Formula & Space group & Theory & Result \\
\hline
Sc3Bi2Te & C2/m & r2SCAN+rVV10 & plasma frequency 3.42 eV; rms Fermi velocity 5.54 ×10⁵ m/s; resistivity times mean free path 23.8 ×10⁻¹⁶ Ω m²; lowest plasma frequency 3.20 eV; highest plasma frequency 3.56 eV; resistivity times mean free path along best axis 22.4 ×10⁻¹⁶ Ω m² \\
ScNiP2 & P4/nmm & r²SCAN & plasma frequency 3.30 eV; rms Fermi velocity 3.30 ×10⁵ m/s; resistivity times mean free path 17.3 ×10⁻¹⁶ Ω m²; lowest plasma frequency 2.08 eV; highest plasma frequency 3.77 eV; resistivity times mean free path along best axis 13.1 ×10⁻¹⁶ Ω m² \\
Au$_6$GaGe & P$\bar{1}$ & r²SCAN & plasma frequency 6.06 eV; rms Fermi velocity 9.01 ×10⁵ m/s; resistivity times mean free path 12.8 ×10⁻¹⁶ Ω m²; lowest plasma frequency 5.33 eV; highest plasma frequency 6.59 eV; resistivity times mean free path along best axis 10.9 ×10⁻¹⁶ Ω m² \\
SrCuMnS$_3$ & P2$_1$/m & r²SCAN & plasma frequency 0.88 eV; rms Fermi velocity 1.29 ×10⁵ m/s; resistivity times mean free path 91.0 ×10⁻¹⁶ Ω m²; lowest plasma frequency 0.46 eV; highest plasma frequency 1.25 eV; resistivity times mean free path along best axis 49.9 ×10⁻¹⁶ Ω m² \\
Li$_2$Cu$_2$PuSe$_4$ & C2/m & r²SCAN & plasma frequency 0.64 eV; rms Fermi velocity 1.03 ×10⁵ m/s; resistivity times mean free path 187 ×10⁻¹⁶ Ω m²; lowest plasma frequency 0.19 eV; highest plasma frequency 1.07 eV; resistivity times mean free path along best axis 73.6 ×10⁻¹⁶ Ω m² \\
Mg3Pd2In4 & C2/m & r²SCAN & plasma frequency 5.79 eV; rms Fermi velocity 8.93 ×10⁵ m/s; resistivity times mean free path 14.1 ×10⁻¹⁶ Ω m²; lowest plasma frequency 4.67 eV; highest plasma frequency 6.63 eV; resistivity times mean free path along best axis 11.6 ×10⁻¹⁶ Ω m² \\
Ca$_2$Zn$_2$Sn & Cmmm & r²SCAN & plasma frequency 4.95 eV; rms Fermi velocity 7.75 ×10⁵ m/s; resistivity times mean free path 17.0 ×10⁻¹⁶ Ω m²; lowest plasma frequency 3.06 eV; highest plasma frequency 6.97 eV; resistivity times mean free path along best axis 9.53 ×10⁻¹⁶ Ω m² \\
BaPd2GaSb & P4/nmm & r²SCAN & plasma frequency 3.92 eV; rms Fermi velocity 5.10 ×10⁵ m/s; resistivity times mean free path 18.1 ×10⁻¹⁶ Ω m²; lowest plasma frequency 3.80 eV; highest plasma frequency 3.98 eV; resistivity times mean free path along best axis 17.3 ×10⁻¹⁶ Ω m² \\
Na$_3$LiU$_2$Se$_6$ & C2/m & r2SCAN+rVV10 & plasma frequency 0.43 eV; rms Fermi velocity 1.12 ×10⁵ m/s; resistivity times mean free path 314 ×10⁻¹⁶ Ω m²; lowest plasma frequency 0.11 eV; highest plasma frequency 0.65 eV; resistivity times mean free path along best axis 148 ×10⁻¹⁶ Ω m² \\
BaCuMgSe$_3$ & Cmcm & r²SCAN & plasma frequency 1.87 eV; rms Fermi velocity 2.20 ×10⁵ m/s; resistivity times mean free path 32.6 ×10⁻¹⁶ Ω m²; lowest plasma frequency 1.33 eV; highest plasma frequency 2.51 eV; resistivity times mean free path along best axis 18.4 ×10⁻¹⁶ Ω m² \\
MgZrZnAl & Pmmm & r²SCAN & plasma frequency 4.53 eV; rms Fermi velocity 6.37 ×10⁵ m/s; resistivity times mean free path 16.5 ×10⁻¹⁶ Ω m²; lowest plasma frequency 3.90 eV; highest plasma frequency 4.89 eV; resistivity times mean free path along best axis 14.7 ×10⁻¹⁶ Ω m² \\
Y$_2$RhIrGe$_2$ & Pmc2$_1$ & r²SCAN & plasma frequency 2.75 eV; rms Fermi velocity 3.99 ×10⁵ m/s; resistivity times mean free path 27.7 ×10⁻¹⁶ Ω m²; lowest plasma frequency 2.32 eV; highest plasma frequency 3.10 eV; resistivity times mean free path along best axis 20.7 ×10⁻¹⁶ Ω m² \\
CsCdH & Cmcm & r2SCAN+rVV10 & plasma frequency 3.41 eV; rms Fermi velocity 8.55 ×10⁵ m/s; resistivity times mean free path 36.9 ×10⁻¹⁶ Ω m²; lowest plasma frequency 0.60 eV; highest plasma frequency 4.85 eV; resistivity times mean free path along best axis 18.8 ×10⁻¹⁶ Ω m² \\
Y$_3$Pd$_3$Ga$_2$ & Cmcm & r²SCAN & plasma frequency 3.17 eV; rms Fermi velocity 3.27 ×10⁵ m/s; resistivity times mean free path 17.6 ×10⁻¹⁶ Ω m²; lowest plasma frequency 2.42 eV; highest plasma frequency 3.51 eV; resistivity times mean free path along best axis 14.7 ×10⁻¹⁶ Ω m² \\
LiCaGe & Pnma & r²SCAN & plasma frequency 2.87 eV; rms Fermi velocity 3.44 ×10⁵ m/s; resistivity times mean free path 21.9 ×10⁻¹⁶ Ω m²; lowest plasma frequency 2.15 eV; highest plasma frequency 3.89 eV; resistivity times mean free path along best axis 12.4 ×10⁻¹⁶ Ω m² \\
Hg & P6/mmm & r²SCAN & plasma frequency 4.34 eV; rms Fermi velocity 11.4 ×10⁵ m/s; resistivity times mean free path 31.1 ×10⁻¹⁶ Ω m²; lowest plasma frequency 3.48 eV; highest plasma frequency 4.72 eV; resistivity times mean free path along best axis 27.7 ×10⁻¹⁶ Ω m² \\
Zr4TaZn3 & P4/mmm & r²SCAN & plasma frequency 3.28 eV; rms Fermi velocity 3.43 ×10⁵ m/s; resistivity times mean free path 16.9 ×10⁻¹⁶ Ω m²; lowest plasma frequency 1.67 eV; highest plasma frequency 3.83 eV; resistivity times mean free path along best axis 12.7 ×10⁻¹⁶ Ω m² \\
La$_3$Ir$_4$Al$_7$ & C2/m & r²SCAN & plasma frequency 3.28 eV; rms Fermi velocity 3.98 ×10⁵ m/s; resistivity times mean free path 19.5 ×10⁻¹⁶ Ω m²; lowest plasma frequency 2.12 eV; highest plasma frequency 4.47 eV; resistivity times mean free path along best axis 11.4 ×10⁻¹⁶ Ω m² \\
Ba$_2$IrPtGe & P4/nmm & r²SCAN & plasma frequency 2.25 eV; rms Fermi velocity 4.44 ×10⁵ m/s; resistivity times mean free path 44.2 ×10⁻¹⁶ Ω m²; lowest plasma frequency 1.19 eV; highest plasma frequency 2.62 eV; resistivity times mean free path along best axis 32.6 ×10⁻¹⁶ Ω m² \\
CaNiGaSi & R3m & r²SCAN & plasma frequency 4.95 eV; rms Fermi velocity 6.70 ×10⁵ m/s; resistivity times mean free path 14.5 ×10⁻¹⁶ Ω m²; lowest plasma frequency 4.34 eV; highest plasma frequency 5.23 eV; resistivity times mean free path along best axis 14.0 ×10⁻¹⁶ Ω m² \\
La$_2$Cu$_5$Zn & Cmcm & r²SCAN & plasma frequency 3.35 eV; rms Fermi velocity 3.79 ×10⁵ m/s; resistivity times mean free path 17.5 ×10⁻¹⁶ Ω m²; lowest plasma frequency 2.45 eV; highest plasma frequency 3.99 eV; resistivity times mean free path along best axis 12.6 ×10⁻¹⁶ Ω m² \\
Sr12Au6In & Im-3 & r²SCAN & plasma frequency 1.78 eV; rms Fermi velocity 2.37 ×10⁵ m/s; resistivity times mean free path 39.9 ×10⁻¹⁶ Ω m² \\
Y$_2$Ir$_2$Al & Immm & r²SCAN & plasma frequency 3.49 eV; rms Fermi velocity 4.60 ×10⁵ m/s; resistivity times mean free path 20.7 ×10⁻¹⁶ Ω m²; lowest plasma frequency 2.37 eV; highest plasma frequency 4.87 eV; resistivity times mean free path along best axis 12.2 ×10⁻¹⁶ Ω m² \\
Dy2Ni2Al & Immm & r²SCAN & plasma frequency 3.89 eV; rms Fermi velocity 4.39 ×10⁵ m/s; resistivity times mean free path 15.1 ×10⁻¹⁶ Ω m²; lowest plasma frequency 2.75 eV; highest plasma frequency 4.86 eV; resistivity times mean free path along best axis 11.2 ×10⁻¹⁶ Ω m² \\